Compound; Symmetry; System; Functional; Remark; Result
MgHg5Se6; R32, #155; -; MACE-MPA-0 (machine-learned potential); -; min. optical phonon freq. at Γ (imag. as negative) -67.58 cm^-1
Sc3N; R-3c, #167; -1.5% equibiaxial strain in (10-10), other strain components zero; r²SCAN; -; "average DOS within approximately ±0.2 eV of the Fermi level 1.133 states/eV per atom; energy difference ΔE with respect to the unstrained lattice 6.346 meV atom⁻¹; mean in-plane normal stress in the tension-positive convention -3.622 GPa"
Pt2Ag5Au5; Pmmm, #47; +1% axial strain in the [010] direction; PBEsol; -; atomic volume 17 Å³/atom
GaAl2N3; Amm2, #38; -; PBEsol; -; hole eff. mass (directional harmonic avg.) 0.486 m_e
KSrP; P4/nmm, #129; -; PBEsol; -; calculated electronic band gap 1.1 eV
YCo2NiGa4; R-3m, #166; -1% axial strain in the [0001] direction; HISS; -; atomic volume 15 Å³/atom
CdLa2MnO6; R-3, #148; at the lattice parameters of MgLa2MnO6; PBEsol+DMFT; -; "largest long-lived d-shell local moment in the paramagnetic state 2.892 μB; maximum instantaneous local moment of a d shell 3.101 μB"
cubic CaSiO3 perovskite; -; biaxial ε_∥ = -0.75%, (001) plane; SevenNet-0 (machine-learned potential); -; "energy difference ΔE with respect to the unstrained lattice 1.039 meV atom⁻¹; mean in-plane normal stress in the tension-positive convention -2.382 GPa"
HfZrIr2Co2In2; P-4m2, #115; -; LDA; -; "average DOS within approximately ±0.2 eV of the Fermi level 0.602 states/eV per atom; near-E_F spin polarization 5.32 %; G_H 57.82 GPa; E_Hill 158.4 GPa; elastic tensor component C11 304.4 GPa; elastic tensor component C12 110.5 GPa"
Ir3RhAl4; P2/m, #10; -; LDA; doubtful: it includes the strain energy of another functional's geometry; formation energy from the elements -0.8 eV per atom
CsIrF6; R-3m, #166; -; PBEsol+SOC; -; "largest atomic spin magnetic moment 0.689 μB; max. abs. orbital moment on a single atom 0.266 μB"
Nb3MoRu2; P4/mmm, #123; +1.5% axial strain in the [001] direction; rVV10; -; atomic volume 17 Å³/atom